DFT-r2SCAN run on CuO (F-43m), -2.4% uniaxial strain along [110] finished: volumetric mass density = 5.963 g/cc, average nearest-neighbour interatomic distance = 1.931 angstrom, minimum distance from Cu to its nearest neighbors = 1.931 angstrom, maximum first-shell Cu–neighbour separation r_max = 1.932 angstrom, mean transverse strain ε_trans = 1.050 % [experiment: unstrained CuO (tenorite, C2/c): density 6.509 g/cm³ (299 K, X-ray density)]
DFT-r2SCAN run on Sc2RuAl (Fm-3m, cubic) finished: volumetric mass density = 5.114 g/cc, average nearest-neighbour interatomic distance = 2.843 angstrom, unit-cell edge length a = 6.566 angstrom, mean Al-site bond distance (CN = 8) = 2.843 angstrom
DFT-HSE06 run on CsNaZn2P2 (P4mm, tetragonal) finished: volumetric mass density = 3.899 g/cc, average nearest-neighbour interatomic distance = 2.741 angstrom, unit-cell edge length a = 4.129 angstrom, lattice parameter c = 8.708 angstrom, mean Cs-site bond distance (CN = 9) = 3.694 angstrom
DFT-HSE06 run on K3AgBr2 (I4/mmm) finished: volumetric mass density = 2.698 g/cc, average nearest-neighbour interatomic distance = 3.337 angstrom, unit-cell edge length a = 4.809 angstrom, lattice parameter c = 20.49 angstrom, mean K-site bond distance (CN = 6) = 3.406 angstrom
DFT-r2SCAN run on In2Al2P3Sb (Cm, monoclinic) finished: volumetric mass density = 4.136 g/cc, average nearest-neighbour interatomic distance = 2.452 angstrom, unit-cell edge length a = 13.62 angstrom, lattice constant b = 4.146 angstrom, lattice parameter c = 7.183 angstrom, cell angle beta (conventional cell) = 99.61 deg
DFT-r2SCAN run on BaO (P63/m) finished: volumetric mass density = 3.990 g/cc, average nearest-neighbour interatomic distance = 2.567 angstrom, unit-cell edge length a = 10.02 angstrom, lattice parameter c = 4.403 angstrom, smallest separation between any barium atom and another atom = 2.567 angstrom [experiment: BaO (halite type, Fm-3m): density 6.02 g/cm³]
DFT-r2SCAN run on Y2In3Ga3Sb8 (P3m1) finished: volumetric mass density = 5.156 g/cc, average nearest-neighbour interatomic distance = 2.777 angstrom, unit-cell edge length a = 4.538 angstrom, lattice parameter c = 30.79 angstrom, mean Sb-site bond distance (CN = 4) = 2.821 angstrom
DFT-r2SCAN run on MgZn4Se3Te2 (R3m) finished: volumetric mass density = 4.992 g/cc, average nearest-neighbour interatomic distance = 2.516 angstrom, unit-cell edge length a = 4.169 angstrom, lattice parameter c = 51.58 angstrom, mean Mg-site bond distance (CN = 4) = 2.716 angstrom
DFT-PBEsol run on MgZn2Al3 (Cmmm, orthorhombic) finished: volumetric mass density = 3.992 g/cc, average nearest-neighbour interatomic distance = 2.802 angstrom, unit-cell edge length a = 4.017 angstrom, lattice constant b = 11.97 angstrom, lattice parameter c = 4.084 angstrom, mean Al-site bond distance (CN = 12) = 2.850 angstrom
DFT-r2SCAN run on TaV2W3C3 (P3m1, trigonal) finished: volumetric mass density = 13.23 g/cc, average nearest-neighbour interatomic distance = 2.085 angstrom, unit-cell edge length a = 3.013 angstrom, lattice parameter c = 13.89 angstrom, mean V-site bond distance (CN = 3) = 2.035 angstrom
DFT-r2SCAN run on ScLaNi4 (F-43m, cubic) finished: volumetric mass density = 7.795 g/cc, average nearest-neighbour interatomic distance = 2.632 angstrom, unit-cell edge length a = 7.092 angstrom, mean Sc-site bond distance (CN = 16) = 2.971 angstrom
DFT-r2SCAN run on WRu (R3, rhombohedral) finished: volumetric mass density = 15.81 g/cc, average nearest-neighbour interatomic distance = 2.505 angstrom, unit-cell edge length a = 6.994 angstrom, lattice parameter c = 8.480 angstrom, average first-shell bond length around the Ru site = 2.837 angstrom
DFT-r2SCAN run on Sc2Pt3Zn (P-3m1) finished: volumetric mass density = 12.40 g/cc, average nearest-neighbour interatomic distance = 2.732 angstrom, unit-cell edge length a = 4.553 angstrom, lattice parameter c = 5.523 angstrom, mean Pt-site bond distance (CN = 8) = 2.783 angstrom
DFT-r2SCAN run on Hf3ZrN2 (Amm2, orthorhombic) finished: volumetric mass density = 11.65 g/cc, average nearest-neighbour interatomic distance = 2.233 angstrom, unit-cell edge length a = 3.262 angstrom, lattice constant b = 7.531 angstrom, lattice parameter c = 7.597 angstrom, mean Hf-site bond distance (CN = 3) = 2.234 angstrom
DFT-r2SCAN run on Mg3Zn2S3Se2 (R3m, rhombohedral) finished: volumetric mass density = 3.341 g/cc, average nearest-neighbour interatomic distance = 2.406 angstrom, unit-cell edge length a = 4.009 angstrom, lattice parameter c = 49.04 angstrom, mean Mg-site bond distance (CN = 4) = 2.470 angstrom
DFT-r2SCAN run on ZnNi2Cu3 (P6/mmm) finished: volumetric mass density = 8.243 g/cc, average nearest-neighbour interatomic distance = 2.410 angstrom, unit-cell edge length a = 4.616 angstrom, lattice parameter c = 4.077 angstrom, mean Zn-site bond distance (CN = 6) = 2.665 angstrom
DFT-r2SCAN run on BaSrPtCl (P2_1/m, monoclinic) finished: volumetric mass density = 6.122 g/cc, average nearest-neighbour interatomic distance = 3.133 angstrom, unit-cell edge length a = 6.268 angstrom, lattice constant b = 4.522 angstrom, lattice parameter c = 8.840 angstrom, cell angle beta (conventional cell) = 99.53 deg
DFT-r2SCAN run on In4Al2N3P3 (C222) finished: volumetric mass density = 4.917 g/cc, average nearest-neighbour interatomic distance = 2.178 angstrom, unit-cell edge length a = 5.244 angstrom, lattice constant b = 15.94 angstrom, lattice parameter c = 5.238 angstrom, mean In-site bond distance (CN = 4) = 2.359 angstrom
DFT-r2SCAN run on WRuRhPt (Pmmm, orthorhombic) finished: volumetric mass density = 16.80 g/cc, average nearest-neighbour interatomic distance = 2.696 angstrom, unit-cell edge length a = 3.778 angstrom, lattice constant b = 3.848 angstrom, lattice parameter c = 3.963 angstrom, mean W-site bond distance (CN = 12) = 2.732 angstrom
DFT-r2SCAN run on WVN (C2/m, monoclinic) finished: volumetric mass density = 12.22 g/cc, average nearest-neighbour interatomic distance = 2.066 angstrom, unit-cell edge length a = 9.943 angstrom, lattice constant b = 2.809 angstrom, lattice parameter c = 4.884 angstrom, cell angle beta (conventional cell) = 97.46 deg
DFT-r2SCAN run on AgLaCu (P4/nmm, tetragonal) finished: volumetric mass density = 7.573 g/cc, average nearest-neighbour interatomic distance = 2.864 angstrom, unit-cell edge length a = 4.202 angstrom, lattice parameter c = 7.709 angstrom, mean Ag-site bond distance (CN = 8) = 2.871 angstrom
DFT-HSE06 run on RbScGeCl6 (P312), -0.75% biaxial strain in the (10-10) plane finished: volumetric mass density = 2.402 g/cc, average nearest-neighbour interatomic distance = 2.604 angstrom, minimum distance from Ge to its nearest neighbors = 2.644 angstrom, maximum first-shell Ge–neighbour separation r_max = 2.699 angstrom, strain component in the direction normal to (10-10) = 0.822 %
DFT-r2SCAN run on Na2HgSiS3Se (Cm, monoclinic) finished: volumetric mass density = 3.988 g/cc, average nearest-neighbour interatomic distance = 2.364 angstrom, unit-cell edge length a = 7.683 angstrom, lattice constant b = 7.791 angstrom, lattice parameter c = 6.676 angstrom, cell angle beta (conventional cell) = 110.4 deg
DFT-r2SCAN run on Ba2AgCuAl6 (R-3m) finished: volumetric mass density = 4.274 g/cc, average nearest-neighbour interatomic distance = 2.764 angstrom, unit-cell edge length a = 6.713 angstrom, lattice parameter c = 18.16 angstrom, mean Ag-site bond distance (CN = 6) = 2.550 angstrom